Calculated properties

1. Hf2Ti3Nb3C4 (P3m1), neutral Hf vacancy (next to 6 Hf, 3 Nb and 3 Ti), 48-atom cell: DFT-PBEsol density of states within about 0.4 eV of the Fermi energy 0.637 states/eV per atom
2. Ca<sub>3</sub>Al<sub>2</sub>Ge<sub>4</sub> (C2/m), (110) surface plane, 3.8 Å film: DFT-HSE06 valence band maximum below the vacuum level 3.4 eV
3. MgLaZnIn (F-43m), Hg<sub>Zn</sub>, 1 in 8: DFT-r2SCAN (remark: doubtful: the k-mesh, or the interpolation on it, may be too coarse) mean dopant–neighbour distance over the 8 closest atoms 3.216 Å, relative change in mean atomic volume 1.009 %
4. UNI (P4/nmm), sheet, 1 layer: rVV10+SOC (remark: doubtful) work function φ 4.4 eV
5. MnNiS<sub>4</sub> (Imma): DFT-PBEsol (remark: not the ground state) bulk modulus 46 GPa
6. 4Hb-TaS<sub>2</sub>, Nb<sub>Ta</sub> (site 1 of 2), 1 in 12: r2SCAN+D3(BJ) a-axis length 3.341 Å, cell length c 23.75 Å, mean dopant–neighbour distance over the 6 closest atoms 2.473 Å, relative change in mean atomic volume -0.017 %
7. Zr2Se3Te (Cc), sheet, 2 layers: r2SCAN+rVV10 electron affinity χ 5.1 eV
8. 2H-CuAlO<sub>2</sub> (P6<sub>3</sub>/mmc), Zr<sub>Cu</sub>, 1 in 8: DFT-HSE06 (remark: doubtful: it includes the strain energy of another functional's geometry) substitutional energy 1.0 eV
9. zircon-type ScAsO<sub>4</sub> (I4<sub>1</sub>/amd), H<sub>i</sub>[0], 36-atom cell: DFT-PBEsol computed largest spacing between adjacent energy levels near the Fermi level 1.903 eV, computed highest occupied to lowest unoccupied eigenvalue gap 0.483 eV
10. cobaltite (CoAsS), (010) surface plane, 11.0 Å film: mTASK valence band maximum below the vacuum level 5.0 eV
11. Ga<sub>6</sub>PAs<sub>3</sub>Sb<sub>2</sub> (C222), O<sub>i</sub>[0], 24-atom cell: TM computed largest spacing between adjacent energy levels near the Fermi level 0.524 eV, computed highest occupied to lowest unoccupied eigenvalue gap 0.524 eV
12. W<sub>2</sub>S<sub>3</sub>Te (P3m1), As<sub>S</sub> (site 2 of 6), 1 in 18: DFT (LDA) computed highest occupied to lowest unoccupied eigenvalue gap 0.000 eV
13. LaYO<sub>3</sub> (P-6m2), V<sub>La</sub>[0], 45-atom cell: DFT-HSE06 computed largest spacing between adjacent energy levels near the Fermi level 3.024 eV, computed highest occupied to lowest unoccupied eigenvalue gap 0.000 eV, total spin magnetic moment of the cell 3 μ_B, maximum local spin moment 0.187 μ_B
14. RhNi<sub>3</sub> (I4/mmm), (100) surface plane, 3.5 Å film: DFT-PBEsol average nearest-neighbour interatomic distance 2.397 Å, separation of the film's two opposite outermost atomic planes 1.822 Å, minimum nearest-neighbour distance 2.371 Å
15. Mg3BN3 (P63/m): DD-PBE0 computed largest spacing between adjacent energy levels near the Fermi level 3.499 eV, computed highest occupied to lowest unoccupied eigenvalue gap 3.499 eV
16. ScPtNiGa (P6<sub>3</sub>mc), (10-10) surface plane, 3.6 Å film: DFT-r2SCAN (remark: doubtful) density of states within about 0.2 eV of the Fermi energy 0.675 states/eV per atom
17. Be2HgZnS4 (Cm), (010) surface, 7.3 Å film: MACE-MPA-0 (machine-learned potential) surface formation energy 0.2 J/m2
18. RbI3 (Pnma), (001) surface, 14.7 Å film: DFT (LDA) valence band maximum below the vacuum level 6.3 eV
19. Al<sub>3</sub>B<sub>4</sub>N<sub>6</sub>As (R3m): SCAN density of states within about 0.4 eV of the Fermi energy 0.053 states/eV per atom
20. γ′-Ni3Al (Pm-3m), Ge substituting for Al, 25% Ge: PBEsol+DMFT maximum PM-phase persistent d-shell moment 0.137 μ_B, largest instantaneous d-shell magnetic moment 1.000 μ_B
21. Pu2Ni2In (P4/mbm), (100) surface, 3.5 Å film: DFT-r2SCAN (remark: not the ground state) net spin moment 2.2 μ_B/atom
22. CaCu<sub>2</sub>Al<sub>2</sub> (P4/nmm), (100) surface plane, 4.1 Å film: MS-PBEl work function φ 3.4 eV
23. Pb<sub>8</sub>Sn<sub>2</sub>S<sub>5</sub>Se<sub>5</sub> (P-1), In<sub>Sn</sub>, 1 in 4: DFT (LDA) (remark: doubtful: it includes the strain energy of another functional's geometry) substitutional energy 0.1 eV
24. FeGeOSe (Pca2<sub>1</sub>), sheet, 1 layer: r2SCAN+rVV10 (remark: not the ground state) net spin moment 1.0 μ_B/atom
25. Zr<sub>4</sub>AlC<sub>2</sub>Sb (P-6m2), (11-20) surface plane, 5.0 Å film: DFT-r2SCAN density of states within about 0.2 eV of the Fermi energy 0.586 states/eV per atom
26. In<sub>5</sub>Al<sub>3</sub>As<sub>8</sub> (R3m), Sn<sub>Al</sub> (site 1 of 3), 1 in 9: DFT-r2SCAN a-axis length 4.228 Å, cell length c 82.61 Å, mean dopant–neighbour distance over the 4 closest atoms 2.728 Å, relative change in mean atomic volume 1.408 %
27. FeRhCo2 (I-4m2), Ni substituting for Rh, 1 in 8: SevenNet-l3i5 (machine-learned potential) substitutional energy -0.7 eV
28. CrRu<sub>5</sub> (Amm2): DFT-PBEsol density of states within about 0.4 eV of the Fermi energy 0.930 states/eV per atom
29. Hf<sub>3</sub>TiBi<sub>4</sub> (Pmmn), sheet, 2 layers: r2SCAN+SOC work function φ 4.4 eV
30. RbInAs (C2/m): SCAN+rVV10 computed largest spacing between adjacent energy levels near the Fermi level 0.467 eV, computed highest occupied to lowest unoccupied eigenvalue gap 0.467 eV
31. Sr<sub>3</sub>MnNi<sub>2</sub>O<sub>9</sub> (P-3m1): DFT-PBEsol net spin moment 0.1 μ_B/atom
32. La<sub>3</sub>MoO<sub>6</sub> (R-3), V<sub>La</sub>[0], 40-atom cell, from the pure elements: DFT-PBEsol (remark: not the ground state) defect formation enthalpy ΔH<sub>f</sub> 4.0 eV